{"compound": "PbNb2GaSb2", "space_group": "P-4m2", "method": "PET-OMat-S (machine-learned potential)", "remark": "without LO-TO splitting", "maximum zone-center phonon frequency (no LO-TO splitting) [cm-1]": 206}
{"compound": "Zr4N3", "space_group": "Cmmm", "system": "on the lattice of Ti4N3", "method": "PBEsol", "electron-phonon interaction constant lambda": 0.434, "electron mean free path (EMFP) at 300 K [nm]": 8.595}
{"compound": "HfZr2NbN4", "space_group": "Pmm2", "method": "PBEsol", "Debye temperature from elastic wave velocities [K]": 614.3}
{"compound": "MnIr5", "space_group": "Cmmm", "method": "r2SCAN", "crystallographic density D_x [g/cm^3]": 20.04, "mean nearest-neighbour distance [Å]": 2.705, "lattice constant a [Å]": 3.827, "lattice constant b [Å]": 11.51, "unit-cell parameter c [Å]": 3.825, "average distance from the Mn site to its 12 nearest neighbors [Å]": 2.708}
{"compound": "HfTe", "space_group": "I41md", "method": "r2SCAN", "ΔE relative to P-6m2 [meV/atom]": 25.45}
{"compound": "Li2MgZn", "space_group": "Fm-3m", "method": "HSE12s", "lowest q = 0 optical phonon frequency ν_opt (minus sign if imaginary) [cm-1]": 133.1}
{"compound": "HfZrCo2Zn", "space_group": "Imm2", "system": "+2.25% uniaxial strain along [010], other dimensions held", "method": "MACE-MPA-0 (machine-learned potential)", "lowest q = 0 optical phonon frequency ν_opt (minus sign if imaginary) [cm-1]": 99.14}
{"compound": "NaMgP", "space_group": "P4/nmm", "method": "r2SCAN", "ΔE_f [eV per atom]": -0.8}
{"compound": "WMoTeSe3", "space_group": "Pm", "method": "rev-vdW-DF2", "average volume per atom [Å³/atom]": 22}
{"compound": "TiPtSi", "space_group": "P63mc", "method": "LDA", "average volume per atom [Å³/atom]": 15}
{"compound": "InNbF6", "space_group": "Fm-3m", "method": "vdW-DF", "average volume per atom [Å³/atom]": 26}
{"compound": "LaAl2Si2", "space_group": "P-3m1", "system": "+3% biaxial strain in the (0001) plane", "method": "HISS", "computed bandgap energy [eV]": 0.0}
{"compound": "CsNaGe2H6", "space_group": "Pm", "method": "PBEsol", "electron effective mass [mₑ]": 0.54}
{"compound": "Al2CS", "space_group": "P-4m2", "system": "at 6 GPa", "method": "PET-OMat-S (machine-learned potential)", "average volume per atom [Å³/atom]": 15}
{"compound": "BaSnTeO6", "space_group": "P-6c2", "method": "r2SCAN", "remark": "without LO-TO splitting", "maximum zone-center phonon frequency (no LO-TO splitting) [cm-1]": 691}
{"compound": "Hf4LiCu", "space_group": "Cmmm", "method": "LDA", "remark": "doubtful: it includes the strain energy of another functional's geometry", "ΔE_f [eV per atom]": 0.0}